CdPb$_2$SnS$_4$ (space group No. 12)
functional: r2SCAN
energy of formation: -0.62 eV/atom

MgLaCo2Sb2 (space group P-3m1)
functional: WC
energy of formation: -0.43 eV/atom

ScIn$_3$C$_3$ (space group No. 194)
functional: r2SCAN
energy of formation: 0.39 eV/atom

ZnWO$_4$ (space group No. 1)
functional: PBEsol
energy of formation: -1.90 eV/atom
experimental value: ZnWO4 (P2/c): formation enthalpy = -293 kcal/mol, or -2.12 eV/atom (298 K)

Sr$_4$AuCu$_3$ (space group No. 25)
functional: r2SCAN
energy of formation: -0.24 eV/atom

Ag$_2$CdSiSeTe$_3$ (space group No. 1), P1 site ordering, fraction of unlike pairs = 42%
functional: PBEsol
energy of formation: -0.16 eV/atom

Sc$_2$AlCo$_3$ (space group No. 166)
functional: AM05
energy of formation: -0.42 eV/atom

AgAuGa$_2$Te$_8$ (space group No. 2)
functional: LDA
remark: doubtful: it includes the strain energy of another functional's geometry
energy of formation: -0.10 eV/atom

GeSi$_3$C$_3$ (space group No. 160)
functional: PBEsol
energy of formation: 0.45 eV/atom

Sr$_2$Hg$_2$InGa$_5$ (space group No. 5)
functional: PBEsol
energy of formation: -0.42 eV/atom

Li$_2$Sn$_2$Se$_3$ (space group No. 12)
functional: optB88-vdW
energy of formation: -0.86 eV/atom

HfSn$_2$S$_4$Se$_2$ (space group No. 164)
functional: r2SCAN
remark: doubtful: it includes the strain energy of another functional's geometry
energy of formation: -0.91 eV/atom

Ag$_2$HfSSe$_2$ (space group No. 12)
functional: OFR2
energy of formation: -0.77 eV/atom

Ti$_3$Ni$_3$PtSb$_4$ (space group No. 8)
functional: optB88-vdW
remark: doubtful: it includes the strain energy of another functional's geometry
energy of formation: -0.52 eV/atom

BaCF (space group No. 12)
functional: vdW-DF-cx
remark: doubtful: it includes the strain energy of another functional's geometry
energy of formation: -1.98 eV/atom

PtPdCu$_3$ (space group No. 44)
functional: HSE06
remark: doubtful: it includes the strain energy of another functional's geometry
energy of formation: -0.12 eV/atom